Calculated properties

Crystal & Symmetry & System & Method & Remark & Result \\
\hline
As₂BiY₃ & #164 & - & DFT (PBEsol) & - & D(E) averaged from about 0.4 eV below to about 0.4 eV above EF 0.236 states/eV per atom \\
MgCdHg3S5 & R3m & - & r2SCAN+D3(BJ) & - & formation energy -0.67 eV/atom \\
Cr₂TaW & #225 & (110) slab, 6.4 Å thin film & DFT (r2SCAN) & - & surface formation energy 3.42 J m-2 \\
In₂Ru & #123 & neutral In_Ru, In-rich environment, 24 atoms per supercell & DFT (r2SCAN) & - & ΔEf 1.51 eV \\
AlHf₄Ni & #97 & neutral Hf_Ni, 24-atom supercell, referenced to the pure elements & MACE-MPA-0 (machine-learned potential) & - & ΔEf 2.24 eV \\
TiNi8 & I4/mmm & (100) surface, 14.9 Å film & SevenNet-0 (machine-learned potential) & - & surface formation energy 2.15 J m-2 \\
Ba₂CoO₆Pt & #225 & Fe_Co, sublattice concentration 1/4 & r2SCAN+rVV10 & not the ground state; doubtful: the run may have ended in a false, metastable or unconverged electronic or spin state & substitution energy -1.69 eV \\
Ag₂BeS₄Sn & #82 & (100) slab, 8.4 Å thin film & r2SCAN+D3(BJ) & - & E_vac − E_CBM 3.69 eV \\
CaAl2Si2-type BaMg2As2 & P-3m1 & (11-20) surface, 13.4 Å film & r2SCAN+rVV10 & - & E_vac − E_CBM 2.53 eV \\
Ga₂MoNb₂ & #127 & (101) slab, 9.3 Å thin film & DFT (PBEsol) & - & E_vac − EF 4.10 eV \\
Nb8B4Sn2SeS & Imm2 & - & DFT (PBEsol) & - & computed band gap 0.00 eV \\
C₂N₂Ti₅V₃ & #8 & - & PET-OMat-S (machine-learned potential) & - & bulk elastic modulus 206 GPa \\